the gas-phase dissociation TeH(NEt2)⁺ → TeH⁺ + NEt2 was studied in ωB97M-V//ωB97X-D3(BJ) (remark: not checked against measurements; the ion is at best metastable), where its dissociation energy at 0 K equals 3.34 eV.
Within r²SCAN ΔSCF on r²SCAN+rVV10 geometries, an F atom (bonded to Ti; one of 2 alike) of intact adsorbed TiF4 on Ru(0001)-(2×2) with 0.25 ML of O in hcp sites (surface coverage 0.99 nm⁻²) (remark: not checked against measurements; a bond of the surface opens) is found to have a core-level F 1s binding-energy shift (relative to F bonded to Ti in gaseous TiF4, after adding the adsorbate-free surface's work function) of -4.06 eV, an initial-state part of the F 1s shift (relative to F bonded to Ti in gaseous TiF4, after adding the adsorbate-free surface's work function) of -1.39 eV and a final-state (screening) part of the F 1s shift (relative to F bonded to Ti in gaseous TiF4, after adding the adsorbate-free surface's work function) of -2.67 eV.
Within DFT-r2SCAN, an O atom (of a hydroxyl; neighbours Zn at 1.96 Å (which has 5 O), Zn at 2.02 Å (4 O), Zn at 2.03 Å (4 O); H at 0.968 Å; 0.97 Å from the defect) at interstitial H (charge +1; as a hydroxyl; nearest metals Zn at 2.5 Å, Zn at 2.6 Å, Zn at 2.6 Å, Zn at 2.7 Å and Zn at 2.9 Å) in amorphous In-Zn-O with In:Zn = 1:2 (remark: such values missed their lab check; a learned potential made the glass) is found to have a quadrupole coupling C_Q of ¹⁷O of -7.16 MHz and a field-gradient asymmetry η of 0.22.
Within DFT-r2SCAN, an O atom (bonded to 3 Ga at 1.84 to 1.91 Å) in amorphous In-Ga-O with In:Ga = 1:5 (quenched structure 4, no defects) (remark: such values missed their lab check; a learned potential made the glass) is found to have a quadrupole coupling C_Q of ¹⁷O of 5.93 MHz and a field-gradient asymmetry η of 0.35.